Calculations on AlSb(BO3)2 in R-3 (element: Al) with r2SCAN yield a principal EFG component Vzz at Al of -0.02 10²¹ V/m², an aluminum quadrupole asymmetry parameter of 0.00, a CQ(²⁷Al) of 0.07 MHz and a max. ν_NQR(²⁷Al) of 0.02 MHz.